First-principles data

formula	space group	system	functional	remark	highest-frequency Γ mode without LO–TO splitting [1/cm]
GeSiC2	P-6m2	at 4.5 GPa	r²SCAN+D3(BJ)	without LO-TO splitting	969
barium ruthenium carbide (BaRu2C2)	I4/mmm	in the unit cell of BaFe2C2	DFT (PBEsol)	without LO-TO splitting	570
palladium aluminum telluride (PdAlTe4)	C2/m	-	PET-OMAD-S (machine-learned potential)	without LO-TO splitting	262
In2BAl2N5	R3m	-	DFT (PBEsol)	without LO-TO splitting	1112